Calculations on a single Mg adatom on W(110) with RPBE (remark: the same calculation in r2SCAN+rVV10 missed its lab check on barriers) yield a hopping diffusion barrier in the easiest direction of 0.223 eV.
Calculations on a single Co adatom on Ir(111) under 1.5% of biaxial tension with r2SCAN+rVV10 (remark: not checked against measurements) yield a hopping diffusion barrier in the easiest direction of 0.228 eV.